DFT results

YScN2 [P4/nmm] by r²SCAN → lattice constant a 3.349 Å, lattice constant c 9.393 Å, density 5.101 g/cm³, mean distance to the nearest neighbour 2.256 Å, shortest distance between two atoms 2.170 Å
SnSeS [Imma], (110) surface, film 5.4 angstroms in thickness by DFT-LDA (remark: doubtful: it includes the strain energy of another functional's geometry) → surface energy 0.43 J/m²
InAl4P3As2 [Cm], (010) surface, 8.0 Å film by PBE+D3(BJ) → ionization energy 5.48 eV
AlCu [R-3m], (10-10) surface, film 4.8 angstroms in thickness by PBE+rVV10L → density of states within about 0.2 eV of the Fermi level 0.380 states/eV per atom